Calculated properties

gas-phase dissociative ionization e⁻ + Sb(tBu)Cl2 → Sb(tBu)Cl⁺ + Cl + 2 e⁻ by CCSD(T)//ωB97X-D3(BJ) (remark: not checked against measurements) => thermochemical threshold energy at 0 K 11.13 eV
electron-impact ion-pair formation from gas-phase Nb(CF₃)Cl₄ yielding NbCl₄⁺ and CF₃⁻ by r²SCAN-D4//ωB97X-D3(BJ) (remark: not checked against measurements) => thermochemical threshold energy at 0 K 7.61 eV
gas-phase dissociative electron attachment e⁻ + SeMePh → SePh + CH3⁻ by r²SCAN-D4//ωB97X-D3(BJ) (remark: not checked against measurements) => thermochemical threshold energy at 0 K 2.44 eV
gas-phase dissociative electron attachment e⁻ + YCl2(NMe2) → YCl(NMe2)⁻ + Cl by PBE0-D3(BJ)//ωB97X-D3(BJ) (remark: not checked against measurements) => thermochemical threshold energy at 0 K 4.41 eV
gas-phase dissociative ionization e⁻ + MgH(NMe2) → MgH + NMe2⁺ (rearranged) + 2 e⁻ by r²SCAN-D4//ωB97X-D3(BJ) (remark: not checked against measurements) => thermochemical threshold energy at 0 K 8.61 eV
the gas-phase dissociative electron attachment e⁻ + Hf(NMe2)3(NSi2H6) → Hf(NMe2)3⁻ + NSi2H6 by r²SCAN-D4//ωB97X-D3(BJ) (remark: not checked against measurements) => thermochemical threshold energy at 0 K 4.79 eV
gas-phase dissociative ionization e⁻ + MnCp(C2Me2)(CO) → Mn(C2Me2)(CO)⁺ + Cp + 2 e⁻, C2Me2: 2-butyne by B2GP-PLYP-D3(BJ)//ωB97X-D3(BJ) (remark: not checked against measurements; a ground state's spin is unsure; spin-contaminated) => thermochemical threshold energy at 0 K 9.13 eV
EI channel yielding a rearranged dimethylacetamidinate ion Me-amd⁺ and neutral Mg(OH) from gas-phase Mg(OH)(Me-amd), with 2 electrons outgoing, Me-amd: N,N'-dimethylacetamidinato by PBE0-D3(BJ)//ωB97X-D3(BJ) (remark: not checked against measurements) => thermochemical threshold energy at 0 K 12.32 eV
gas-phase dissociative ionization e⁻ + Y(iPr)Cl2 → Y(iPr)Cl⁺ + Cl + 2 e⁻ by ωB97M-V//ωB97X-D3(BJ) (remark: not checked against measurements) => thermochemical threshold energy at 0 K 10.99 eV
gas-phase dissociative ionization e⁻ + BCl(NMe2) → BCl + NMe2⁺ (rearranged) + 2 e⁻ by B2GP-PLYP-D3(BJ)//ωB97X-D3(BJ) (remark: not checked against measurements) => thermochemical threshold energy at 0 K 9.52 eV
gas-phase dissociative electron attachment e⁻ + BMe2(Me-amd) → BMe(Me-amd)⁻ + CH3, Me-amd: N,N'-dimethylacetamidinato by r²SCAN-D4//ωB97X-D3(BJ) (remark: not checked against measurements) => thermochemical threshold energy at 0 K 3.15 eV
the gas-phase dissociative electron attachment e⁻ + Ti(CH2Ph)Cl3 → TiCl3⁻ + CH2Ph by ωB97M-V//ωB97X-D3(BJ) (remark: not checked against measurements) => thermochemical threshold energy at 0 K -0.48 eV
dissociative ionization of gaseous Cr(CO)₄(PF₃) to Cr(CO)₄⁺ + PF₃ + 2e⁻ by electron impact by PBE0-D3(BJ)//ωB97X-D3(BJ) (remark: not checked against measurements; a ground state's spin is unsure) => thermochemical threshold energy at 0 K 8.52 eV
gas-phase dissociative ionization e⁻ + ScCp2Br → ScCp2 + Br⁺ + 2 e⁻ by B2GP-PLYP-D3(BJ)//ωB97X-D3(BJ) (remark: not checked against measurements) => thermochemical threshold energy at 0 K 16.23 eV
NiPr₂⁺ (rearranged structure) + SbH₂⁻ ion-pair channel of electron collisions with SbH₂(NiPr₂) in the gas phase by r²SCAN-D4//ωB97X-D3(BJ) (remark: not checked against measurements) => thermochemical threshold energy at 0 K 5.17 eV
gas-phase ion-pair formation e⁻ + YH(OiPr)2 → YH(OiPr)⁺ + OiPr⁻ + e⁻ by PBE0-D3(BJ)//ωB97X-D3(BJ) (remark: not checked against measurements) => thermochemical threshold energy at 0 K 8.78 eV